TiN(100) (clean surface), reaction [C4H7O]* + Hf(NMe2)4 → NMe2* + [C4H7O]Hf(NMe2)3* (Hf(NMe2)4 = tetrakis(dimethylamido)hafnium) at a full inhibitor layer of butanal (bound by butanal → C4H7O* + ½ H2; 5.6 per nm²), less one molecule per cell,, slab cell with a surface area of 1.78 nm² by r²SCAN+rVV10 (remark: an unconfirmed saddle) → net Bader charge of the reacting Ti atom at the TS 1.90 e, net Bader charge of the reacting O atom at the TS -1.24 e, net Bader charge of the reacting Hf atom at the TS 2.41 e, net Bader charge of the reacting N atom at the TS -1.23 e